DFT results

When trigonal BaPdSeO6 (space group P312) is calculated with r2SCAN, the in-plane (ab) electron effective mass is 1.5 m0 and the electron effective mass along the c axis is 6.1 m0.
When triclinic C16H13BrN2O4S (space group P-1) is calculated with r2SCAN+rVV10, the electron effective mass at 2° from [1−10] is 1.6 m0, the electron effective mass at 19° from [111] is 16 m0 and the electron effective mass at 18° from [11−1] is 28 m0.
We ran r2SCAN+U+rVV10 on triclinic K2TlVCl6 (space group P-1) and found that its effective mass of electrons at an angle of 4° to the crystallographic a axis is 4.2 m0 and its conduction-band effective mass 17° off the ac-plane normal is 8.1 m0.
We ran r2SCAN+rVV10 on monoclinic SrLaAuSe3 (space group P2_1/m) and found that its b-axis electron effective mass is 0.18 m0, its effective mass of electrons at an angle of 17° to the crystallographic a axis is 0.27 m0 and its me* (17° from c*) is 0.84 m0.
When orthorhombic LiAlSe2 (space group Pna2_1) is calculated with r2SCAN, the electron effective mass along the c axis is 0.27 m0, the b-axis electron effective mass is 0.32 m0 and the electron effective mass along the a axis is 0.34 m0.
When FeSnF6·6H2O (space group R-3) is calculated with r2SCAN+U+rVV10, the in-plane (ab) electron effective mass is 0.75 m0 and the electron effective mass along the c axis is 0.70 m0.
When orthorhombic SrY2H8 (space group Immm) is calculated with r2SCAN, the electron effective mass along the a axis is 0.59 m0, the electron effective mass along the c axis is 1.6 m0 and the b-axis electron effective mass is 2.0 m0.
We ran r2SCAN+rVV10 on CsAg2BiS3 (space group P21/c) and found that its b-axis electron effective mass is 0.18 m0, its electron effective mass along the c axis is 0.20 m0 and its effective electron mass along a* is 3.8 m0.
When orthorhombic FeGeOSe (space group P2_12_12_1) is calculated with r2SCAN, the electron effective mass along the c axis is 0.73 m0, the b-axis electron effective mass is 0.98 m0 and the electron effective mass along the a axis is 1.3 m0.
We ran r2SCAN+rVV10 on C18H12 (space group P21/c) and found that its b-axis electron effective mass is 1.6 m0 and its electron effective mass along the a axis is 5.1 m0.
We ran r2SCAN+rVV10 on Tl2AgNbS4 (space group Fddd) and found that its electron effective mass along the a axis is 0.95 m0, its electron effective mass along the c axis is 1.0 m0 and its b-axis electron effective mass is 1.3 m0.
When Na2Zn(PO4)(OH) (space group P21/c) is calculated with r2SCAN, the effective mass of electrons at an angle of 6° to the crystallographic c axis is 0.49 m0, the b-axis electron effective mass is 0.50 m0 and the conduction-band effective mass 6° off the bc-plane normal is 0.59 m0.
When monoclinic TeF4 (space group C2/c) is calculated with r2SCAN+rVV10, the electron effective mass at 17° from [10−1] is 0.82 m0, the b-axis electron effective mass is 1.1 m0 and the electron effective mass at 8° from [101] is 2.4 m0.
When orthorhombic Cs2CuSb (space group Cmcm) is calculated with r2SCAN+rVV10, the b-axis electron effective mass is 0.37 m0, the electron effective mass along the a axis is 0.58 m0 and the electron effective mass along the c axis is 0.73 m0.
We ran r2SCAN on monoclinic CsYBeF6 (space group P2_1/m) and found that its b-axis electron effective mass is 1.0 m0, its electron effective mass at 6° from [101] is 1.0 m0 and its electron effective mass at 14° from [10−1] is 1.2 m0.
When PbTmInCl6 (space group P-31c) is calculated with r2SCAN+rVV10, the in-plane (ab) electron effective mass is 1.1 m0 and the electron effective mass along the c axis is 2.5 m0.
We ran r2SCAN+rVV10 on monoclinic Cs2Sn2SeS2 (space group C2/m) and found that its b-axis electron effective mass is 1.0 m0, its electron effective mass along the a axis is 1.3 m0 and its effective electron mass along c* is 4.3 m0.
When ZnC4O4·2H2O (space group C2/c) is calculated with r2SCAN, the me* (16° from c*) is 6.5 m0, the effective mass of electrons at an angle of 16° to the crystallographic a axis is 8.7 m0 and the b-axis electron effective mass is 28 m0.
When tetragonal BaMg2Hf2O7 (space group I4/mmm) is calculated with r2SCAN, the in-plane (ab) electron effective mass is 0.39 m0 and the electron effective mass along the c axis is 6.3 m0.
We ran r2SCAN+rVV10 on monoclinic Ac4N2Te2S (space group C2/m) and found that its b-axis electron effective mass is 0.35 m0, its effective mass of electrons at an angle of 3° to the crystallographic c axis is 0.94 m0 and its conduction-band effective mass 3° off the bc-plane normal is 11 m0.
We ran r2SCAN on monoclinic Pr2MgIrO6 (space group P2_1/c) and found that its me* (14° from c*) is 1.3 m0, its effective mass of electrons at an angle of 14° to the crystallographic a axis is 4.8 m0 and its b-axis electron effective mass is 11 m0.
We ran r2SCAN+rVV10 on monoclinic Tl2(C2H2O4)(C2O4) (space group P2_1/c) and found that its effective mass of electrons at an angle of 14° to the crystallographic a axis is 2.7 m0, its me* (14° from c*) is 3.0 m0 and its b-axis electron effective mass is 3.7 m0.
We ran r2SCAN+rVV10 on monoclinic Ca2SnGeSe4 (space group P2/m) and found that its b-axis electron effective mass is 0.20 m0, its electron effective mass along the a axis is 0.22 m0 and its effective electron mass along c* is 0.86 m0.
When monoclinic AgMnP2O7 (space group P2_1/c) is calculated with r2SCAN+U, the me* (11° from c*) is 4.0 m0, the b-axis electron effective mass is 8.1 m0 and the effective mass of electrons at an angle of 11° to the crystallographic a axis is 11 m0.
We ran r2SCAN+U on monoclinic VMoO2 (space group Pc) and found that its electron effective mass along the c axis is 0.064 m0 and its b-axis electron effective mass is 0.21 m0.
When La6MnBr10 (space group P-1) is calculated with r2SCAN+rVV10, the effective mass of electrons at an angle of 4° to the crystallographic a axis is 9.5 m0 and the conduction-band effective mass 6° off the ac-plane normal is 43 m0.
We ran r2SCAN on BiSb3O9 (space group P21/m) and found that its b-axis electron effective mass is 1.2 m0, its electron effective mass at 10° from [10−1] is 1.4 m0 and its conduction-band effective mass 23° off the bc-plane normal is 1.6 m0.
When monoclinic K3Na2InO4 (space group P2_1/c) is calculated with r2SCAN, the effective mass of electrons at an angle of 17° to the crystallographic c axis is 0.41 m0 and the effective mass of electrons in the plane perpendicular to that direction is 0.42 m0.
When RbLiBeTe2 (space group I-4m2) is calculated with r2SCAN+rVV10, the in-plane (ab) electron effective mass is 0.29 m0 and the electron effective mass along the c axis is 1.0 m0.
We ran r2SCAN+rVV10 on FrRbSb3 (space group Fmmm) and found that its electron effective mass along the a axis is 0.23 m0, its b-axis electron effective mass is 2.3 m0 and its electron effective mass along the c axis is 2.3 m0.
When calcite LuBO3 (space group R-3c) is calculated with r2SCAN, the in-plane (ab) electron effective mass is 0.50 m0 and the electron effective mass along the c axis is 0.46 m0.
We ran r2SCAN+U on rhombohedral Na3NiCo3O8 (space group R-3m) and found that its in-plane (ab) electron effective mass is 1.2 m0 and its electron effective mass along the c axis is 2.3 m0.